Compound & Space group & System & Theory & Remark & Result \\
\hline
bare monoclinic HfO2(001) & - & ordered monolayer of the sulfonic acid C18H38O3S (R-SO3H → RSO3* + H*, R = octadecyl, H* on a surface anion), 3.79 molecules per nm², 1 per cell & BEEF-vdW on rev-vdW-DF2 geometries & this kind of calculation missed its lab check; such changes were mostly too negative & work function shift ΔΦ on coating (vacuum-level step, excluding band bending) -1.20 eV \\
initially unpassivated rhodium (100) surface with oxygen adsorbed to an areal density of 3.5 atoms/nm² & - & surface area of 1.15 nm² per cell & rev-vdW-DF2//r2SCAN+rVV10 & r2SCAN+rVV10 missed its lab check on level shifts & work function 5.66 eV; work function change relative to the unmodified surface 0.28 eV \\
amorphous oxide with a metal composition of In:Ga:Zn = 1:1:2 & - & Ga atom (bonded to 4 O; 3.36 Å from the defect) at interstitial H (charge -1; as a hydroxyl; nearest metals Ga at 2.4 Å, In at 2.6 Å, Zn at 2.9 Å, Ga at 3.1 Å and Ga at 3.3 Å) & HSE06 on r2SCAN geometries & such values missed their lab check; a learned potential made the glass; metals trap two of the electrons, and in HSE06 such forms are almost never as stable as charge +1; includes a lasting rearrangement of the glass; the sign means little, as η is near 1 & nuclear quadrupole coupling constant C_Q of ⁷¹Ga -8.2 MHz \\
O vacancy with added NH near the interface of amorphous Al$_{2}$O$_{3}$ on amorphous InGaZnO$_{4}$ & - & at a depth of 2.0 Å in amorphous Al$_{2}$O$_{3}$ from interface 1 & HSE06 & one site in one model; this method missed its lab check & A$_{iso}$(14N) of the atom with the highest spin population, q = +1 28.1 MHz \\
wz-AlN with a cation-site In concentration of 16.7% & - & (0001) film, +2% biaxial strain, one Al$_{40}$In$_{8}$N$_{48}$ SQS, single-domain & r2SCAN+rVV10 & - & clamped-ion term e33^(0) -0.42 C/m²; e33 (internal-strain contribution) 2.16 C/m²; clamped-ion elastic modulus C33 414 GPa \\
bare platinum(111) & - & reaction Hf(NMe2)4 → C8H23HfN4* + H* (by C-H scission; Hf(NMe2)4 = tetrakis(dimethylamido)hafnium) at a full inhibitor layer of ethanol (bound by EtOH → C2H5O* + ½ H2; 4.2 per nm²), supercell area 1.67 nm², p$_{gas}$ = 10 Pa & transition-state theory on rev-vdW-DF2//r2SCAN+rVV10 & not checked against measurements; assumes that the H is carried off; from a constrained structure, not a true saddle; the reference layer relaxed to a lower form; with estimated vibrations & log₁₀ of the net reaction rate per surface site (s⁻¹) at 150 °C, side reactions ignored 0.6; log₁₀ of the net reaction rate per surface site (s⁻¹) at 250 °C, side reactions ignored -0.7; log₁₀ of the net reaction rate per surface site (s⁻¹) at 350 °C, side reactions ignored -1.5 \\
bare tungsten(110) & - & reaction HfCl4 → HfCl3* + Cl* at a full inhibitor layer of benzotriazole (bound by benzotriazole → C6H5N3*; 2.0 per nm²), less one molecule per cell,, A = 1.48 nm² per cell & r2SCAN+rVV10 & - & reacting Hf···Cl separation at the transition state 3.30 angstrom; reacting Cl···W separation at the transition state 2.51 angstrom \\
HfO$_{2}$ in the monoclinic P21/c phase, Nb substituting on 12.5% of cation sites and N on 6.25% of anion sites & - & zero stress, one Hf$_{28}$Nb$_{4}$O$_{60}$N$_{4}$ special quasirandom structure (SQS) & LDA & - & tr(ε^S)/3 (static, relative) 19.5; ε$_{min}$^S (static, smallest principal value) 15.5; intermediate principal clamped static permittivity ε^S 21.1; greatest principal value of the static relative permittivity tensor at zero strain change 22.1 \\
CH$_{3}$N(CH)CHCHNCH$_{3}$ on Co/Si-terminated CoSi(100) & - & - & RPBE//rev-vdW-DF2 & the same calculation in rev-vdW-DF2 missed its lab check & E$_{form}$ (ref. CH$_{4}$(g), NH$_{3}$(g), H$_{2}$(g)) 7.08 eV \\
amorphous oxide of In and Ga in the atomic ratio 1:2 & - & O atom (bonded to 1 In and 2 Ga; 3.22 Å from the defect) (the lower in coupling of 2 such) at an O vacancy holding one H (charge +1; as H on metal; the missing O was bonded to 1 In and 2 Ga; nearest metals Ga at 1.9 Å, Ga at 2.0 Å, In at 2.3 Å, In at 3.3 Å and Ga at 3.5 Å) & HSE06 on r2SCAN geometries & such values missed their lab check; a learned potential made the glass & ¹⁷O quadrupole coupling C_Q (eQV_zz/h) -5.53 MHz \\
hcp Co & P6$_{3}$/mmc, hexagonal & tantalum at a substitutional site & RPBE & this method missed its lab check & relaxation volume ΔV$_{rel}$ 6.0 Å³; strain derivative of the formation energy under tensile biaxial strain in the (001) plane -105 meV/%; strain derivative of the defect formation energy under uniaxial tension along [100] -30 meV/% \\
the gas-phase reaction Al(OEt)3 + H2O → Al(OH)(OEt)2 + EtOH & - & - & transition-state theory on ωB97M(2)//PBE0-D3(BJ) & not checked against measurements; the saddle lies below the separated products; the reactants first form a complex; the barrier from the reactants' complex may be much higher & log10 of the rate per molecule in s⁻¹ at a co-reactant partial pressure of 100 Pa and 400 °C 6.3 \\
free-standing rutile (P42/mnm) SnO$_{2}$(110) slab with 5 cation layers & - & adsorbate-free & LDA on r2SCAN+rVV10 geometries & not checked against measurements & surface energy σ (mean of both faces) 1.38 J/m²; energy with the rutile-structured bulk (P42/mnm) taken as zero 370.5 meV per cation; absolute vacuum-level difference between the two surfaces 0.00 eV \\
Ru & P63/mmc & in shear on (10-10) along [0001], other stresses relaxed & r2SCAN & - & volume strain ε$_{V}$ under 1.4% applied shear strain 0.0 %; volume strain ε$_{V}$ under 3.5% applied shear strain 0.1 %; volume strain ε$_{V}$ under 7% applied shear strain 0.3 %; volume strain ε$_{V}$ under 10.5% applied shear strain 0.7 %; volume strain ε$_{V}$ under 12.2% applied shear strain 0.9 %; volume strain ε$_{V}$ under 14% applied shear strain 1.2 % \\
Al(CH3)3F adsorbed on Al/Ir-terminated IrAl(110) & - & - & rev-vdW-DF2 & this method missed its lab check & formation energy (reference phases: Al(s), CH$_{4}$(g), HF(g), H$_{2}$(g)) -1.22 eV \\
dissociation step *CH$_{2}$OH → *CH$_{2}$ + *OH on the (321) facet of Mo & - & - & harmonic transition-state theory on r2SCAN+rVV10//rev-vdW-DF2 & the same calculation in rev-vdW-DF2 missed its lab check on barriers & log10 of the forward rate constant in s⁻¹ at 200 °C 10.1; log10 of the forward rate constant in s⁻¹ at 300 °C 10.6; log10 of the forward rate constant in s⁻¹ at 400 °C 11.0; log10 of the site-normalized backward rate constant in s⁻¹ at unit coverages, 300 °C -7.7 \\
amorphous Al$_{2}$O$_{3}$ film surface with an areal OH density of 7.2/nm² & - & reaction [C2H3O2]* + Mo(PhEt)2 → [C2H3O2]Mo(PhEt)* + PhEt (Mo(PhEt)2 = bis(ethylbenzene)molybdenum) at a full inhibitor layer of acetic acid (bound by AcOH + OH* → C2H3O2* + H2O; 5.4 per nm²), less one molecule per cell,, A = 1.11 nm² per cell & rev-vdW-DF2//r2SCAN+rVV10 & not checked against measurements; a higher saddle may lie on the way; an unconfirmed saddle; one patch of a glass that a learned potential made; the reference layer relaxed to a lower form; the slab has a lower form & E$_{TS}$ relative to the separated reactants 0.92 eV; surface reaction barrier starting from the adsorbed state 1.49 eV \\
YAl$_{2}$Si$_{2}$ & P-3m1, trigonal & r²SCAN geometry & PBEsol & - & ballistic-limit conductance per cross-sectional area, current crossing the (0001) plane 0.160 ×10¹⁵ S/m²; ballistic-limit conductance per cross-sectional area, current crossing the (10-10) plane 0.524 ×10¹⁵ S/m²; ballistic-limit conductance per cross-sectional area, current crossing the (11-20) plane 0.531 ×10¹⁵ S/m²; ballistic-limit conductance per cross-sectional area, current crossing the (10-11) plane 0.467 ×10¹⁵ S/m² \\
single Co_ad on bare, dimerized Ge(100) (buckled, p(2×2)) & - & surface reaction allowed & r2SCAN+rVV10 & this method missed its lab check; an atom lies within the surface; it reacts with the surface, and a lower structure may well be missing & adatom adsorption energy vs. free atom, sign chosen so that positive means bound 3.41 eV \\
amorphous Si$_{3}$N$_{4}$ with 4.3×10¹⁴ cm⁻² NH$_{2}$ and 4.3×10¹⁴ cm⁻² NH & - & reaction N-H* + MoO2Br2 → N-MoOBr2(OH)*, supercell area 1.16 nm², p$_{gas}$ = 10 Pa & transition-state theory on optB88-vdW//r2SCAN+rVV10 & r2SCAN+rVV10 missed its lab check on sticking probabilities; a lower path may exist; its edge-sharing tetrahedra may be unusually reactive; one patch of a glass that a learned potential made; the product can fall back, so it assumes a further step that takes 1 s; the product is barely a minimum; the slab has a lower form; with estimated vibrations & log₁₀ of the net reaction rate per surface site (s⁻¹) at 150 °C, side reactions ignored -7.1; log₁₀ of the net reaction rate per surface site (s⁻¹) at 250 °C, side reactions ignored -6.2; log₁₀ of the net reaction rate per surface site (s⁻¹) at 350 °C, side reactions ignored -7.3; log₁₀ of the net reaction rate per surface site (s⁻¹) at 450 °C, side reactions ignored -8.1 \\
gaseous MoBr2 & - & name: molybdenum dibromide & binary-encounter-Bethe (BEB) theory on Hartree-Fock orbitals with an ωB97M-V threshold & not checked against measurements; Hartree-Fock's electronic state may differ from DFT's & rate coefficient for ionization by electron impact (Maxwell–Boltzmann distribution, k_BT_e = 2 eV) 4.7e-16 m³/s; rate coefficient for ionization by electron impact (Maxwell–Boltzmann distribution, k_BT_e = 3 eV) 3.7e-15 m³/s; rate coefficient for ionization by electron impact (Maxwell–Boltzmann distribution, k_BT_e = 5 eV) 2.2e-14 m³/s; rate coefficient for ionization by electron impact (Maxwell–Boltzmann distribution, k_BT_e = 10 eV) 1e-13 m³/s \\
intermediate of the gas-phase reaction Ru(cyclo[CHCHCHCHN])(EtCp) + Si(NH2)4 → Ru(EtCp)(NH2) + Si(NH2)3(cyclo[NCHCHCHCH]) & - & singlet, whose only reacting bonds are the old Si-N and the new Ru-N; second reactant: a molecular model of an amino group; surface modeled: silicon nitride & ωB97X-D3(BJ) & - & S$_{rel}$ (298 K, 1 bar, separated reactants as zero) -171.9 J/(mol K); Hirshfeld charge of the first reactant fragment -0.08 e \\
gas-phase dissociation BCl2(acac) → BCl2 + acac & - & acac: acetylacetonato & ωB97M-V//ωB97X-D3(BJ) & not checked against measurements & dissociation energy at 0 K 5.83 eV \\
zinc blende GeSi & - & germanium-site selenium, ordered host, defect in charge state +2 & HSE06 & from a small supercell, whose images affect the defect strongly & isotropic on-site force constant of Se 7.7 eV/Å² \\